DFT results

[r²SCAN+D3(BJ)] SbAsP6 (R3, No. 146) (remark: doubtful): hole effective mass (harmonic mean over directions) = 0.553 m_0
[PBEsol] L12 GaFe3: net magnetic moment μ = 1.7 Bohr magnetons per atom
[r²SCAN+rVV10] RhPdZnGa (P4mm), (110) surface, 12.9 Å film: density of electronic states g(E) within roughly 0.2 eV on either side of the Fermi level = 0.279 states/eV per atom
[HSE06] magnesium ruthenium cobalt germanide MgRuCoGe (F-43m, No. 216), neutral magnesium vacancy defect, 32-atom supercell, referenced to the pure elements (remark: doubtful: it includes the strain energy of another functional's geometry): ΔEf = 2.3 eV